r2SCAN predicts that MoIr₂Al₈ in Immm has a states at Fermi level with spin-orbit coupling of 0.12 per eV per atom.

HSE06 gives Cs₃Sc₂USe₆ in C2/m a calculated least direct gap of 0.99 eV.

r2SCAN+U gives Ba₃MnSn₂O₉ in P-3m1 a calculated band gap of 1.13 eV.

r2SCAN gives LiAl(SO₄)₂ (lithium aluminum sulfate) in C2/m a field gradient Vzz (Li) of -0.22 ×10²¹ V/m², a field gradient's asymmetry (Li) of 0.17, a quadrupole coupling size (Li) of 0.217 MHz, a highest NQR line (Li) of 0.109 MHz, a field gradient Vzz (Al) of -1.15 ×10²¹ V/m² and a field gradient's asymmetry (Al) of 0.52.

r2SCAN gives ZrTi2Se4 in C2/m a states at the Fermi level per eV per atom of its element (Zr 4d) of 0.73, a states at the Fermi level per eV per atom of its element (Ti 3d) of 0.79 and a states at the Fermi level per eV per atom of its element (Se 4p) of 0.056.

r2SCAN gives Na₃AsS₃ (sodium thioarsenite) in P2₁3 a mean electron effective mass of 4.20 m_e.

r2SCAN predicts that FeB-type YNi in Pnma has an elastic constant (C11) of 107 GPa, an elastic constant (C12) of 72.6 GPa, an elastic constant (C13) of 60.0 GPa, an elastic constant (C22) of 113 GPa, an elastic constant (C23) of 76.7 GPa and an elastic constant (C33) of 105 GPa.

r2SCAN+rVV10 gives NbWS₄ in Pm a nearest neighbours (W–S) of 2.41 Å and a nearest neighbours (Nb–S) of 2.45 Å.

r2SCAN+U gives CaCrO(PO₄) in C2/c an elastic constant (C46) of 30.9 GPa.

r2SCAN+rVV10 gives BaAg₃Sb₂ in C2/m a states at the Fermi level of 0.22 per eV per atom.

r2SCAN predicts that Co2RuAlC in P4/mmm (remark: metallic, and in good metals electrons carry most of the heat) has a bulk over shear modulus of 1.74, a longitudinal sound speed of 7.25 km/s, a transverse sound speed of 4.13 km/s, a mean sound speed of 4.60 km/s, a Debye temperature of 613 K and a minimum lattice thermal conductivity of 1.7 W/(m K).

r2SCAN gives YHgIn2 in P4/mmm an electrons per atom (filled shells, Y 4d) of 2.4, a band centre from the Fermi level (filled shells, Y 4d) of -2.10 eV, an electrons per atom (filled shells, Hg 5d) of 9.9, a band centre from the Fermi level (filled shells, Hg 5d) of -7.71 eV, an electrons per atom (filled shells, In 5s) of 1.2 and a band centre from the Fermi level (filled shells, In 5s) of -5.55 eV.

r2SCAN predicts that KAgCO₃ (potassium silver carbonate) in Pcca has a hole mass (along c) of 3.1 m_e, a hole mass (along b) of 4.2 m_e and a hole mass (along a) of 7.9 m_e.

r2SCAN gives Tm₃Ru₂Ge₃ in Cmcm a plasma frequency of 2.26 eV, a rms Fermi velocity of 3.23 ×10⁵ m/s, a resistivity times mean free path of 33.3 ×10⁻¹⁶ Ω m², a lowest plasma frequency of 1.76 eV, a highest plasma frequency of 2.90 eV and a resistivity times mean free path along best axis of 21.4 ×10⁻¹⁶ Ω m².

r2SCAN shifted to the HSE06 gap gives Rb₃HoEr₂O₆ in C2/m a refractive index at long wavelengths of 1.82, an electronic permittivity of 3.33, a refractive index at 589 nm of 1.85, a birefringence at long wavelengths of 0.058, a birefringence at 589 nm of 0.062 and a Abbe number of 43.

r2SCAN predicts that VMo4Ir5 in P4/mmm has an interband ε2 (3 eV) of 28 and an interband ε2 (5 eV) of 14.